Calculated properties

Crystal; Space group; Method; Shortest center-to-vertex distance in the La coordination polyhedron [Å]; Longest La–X distance (X = first-shell neighbor) [Å]
LaScSi2O7; C2, #5; GGA-PBEsol; 2.330; 2.590
NaLaAg2Zn2; Cm, #8; GGA-PBEsol; 3.082; 3.774
lanthanum lutetium oxide; C2/m, #12; r²SCAN; 2.353; 2.643
LaYN2; C2/m, #12; GGA-PBE; 2.538; 2.680